crystal  symmetry  case  method  highest spin moment of any atom [μB]  strain energy [meV/atom]  uniaxial stress (+ tensile, − compressive) [GPa]
tetragonal cesium nickel fluoride Cs2NiF5  P4/mmm  uniaxial strain ε = -3.6% along [001]  r2SCAN+rVV10  0.822  6.135  -2.788